First-principles data

Q: What does GGA-PBEsol give for AlIn3P4 (P-43m) (-3% uniaxial strain along [111], other dimensions held)?
A: The total energy per atom referenced to zero strain is 9.231 meV per atom and the uniaxial stress σ (positive in tension) is -4.148 GPa.

Task: estimate the vdW-DF2 result for Ca₃ZnN₂O (No. 123).
Answer: CBM effective mass 1.10 m₀

Q: What does r²SCAN give for SrMg₂SbBi (No. 156)?
A: The calculated VBM–CBM gap is 1.25 eV.

Task: estimate the GGA-PBEsol result for PbMg₃SeTe₃ (No. 25).
Answer: hole eff. mass (directional harmonic avg.) 0.702 m₀

Q: What does HSEsol give for MgScZn₂ (No. 225)?
A: The volume is 17.3 Å³/atom.

Task: estimate the GGA-PBEsol result for Mg2HfTiN4 (P2/m).
Answer: formation energy from the elements -1.48 eV/atom

Q: What does r²SCAN give for MgHg₄SSeTe₃ (No. 8)?
A: The density is 6.975 g/cc, the average nearest-neighbor distance is 2.680 Å, the cell length a is 23.24 Å, the unit cell dimension b is 4.470 Å, the cell parameter along the c axis is 6.279 Å and the lattice parameter β (conventional cell) is 105.4 degrees.

Q: What does HSE give for TaIrRhAl (R3m)?
A: The calculated VBM–CBM gap is 0.00 eV.

Task: estimate the r²SCAN result for ScLaPt2Al2 (P-3m1) (at 12 GPa).
Answer: lowest Γ-point phonon frequency excluding acoustic modes (imaginary reported as negative) 85.65 cm^-1

Task: estimate the MACE-MPA-0 (machine-learned potential) result for BaAuAlGe2 (I4mm).
Answer: formation energy from the elements -0.46 eV/atom

Q: What does HSEsol give for BaSr₄Ca (No. 123)?
A: The lowest Γ-point phonon frequency excluding acoustic modes (imaginary reported as negative) is 46.94 cm^-1.

Task: estimate the r2SCAN50+SOC result for rhombohedral LaAlO₃.
Answer: calculated VBM–CBM gap 8.58 eV
In the lab, it shows a band gap of 5.6 eV (perovskite).